First-principles data

crystal, symmetry, system, functional, remark, result
HfO2, P42/nmc, Rh on Hf's site, r2SCAN with HSE06 band edges, such peaks were too low in GaN, peak photon energy emitted if electron capture by the 0 charge state is radiative 2.82 eV
rhombohedral BaTiO₃, -, Mo substitutional on Ti, r2SCAN with HSE06 band edges, a charge may not be stable; such peaks were too low in GaN, emission maximum assuming radiative hole capture by a center of charge +1 1.81 eV
zinc-blende ZnS, F-43m, Zr on Zn's site, r2SCAN with HSE06 band edges, such peaks were too low in GaN, emission maximum assuming radiative hole capture by a center of charge +1 1.38 eV
GaAlSb₂, No. 115, "Ti substitutional on Al, atomically ordered alloy", r2SCAN+rVV10 with HSE06 band edges, such peaks were too low in GaN; this method missed its lab check on levels, peak photon energy emitted if electron capture by the +1 charge state is radiative 0.72 eV
MgZnO₂, No. 26, "Cu substitutional on Zn, atomically ordered alloy", r2SCAN with HSE06 band edges, such peaks were too low in GaN; this method missed its lab check on levels, peak photon energy emitted if electron capture by the +1 charge state is radiative 2.01 eV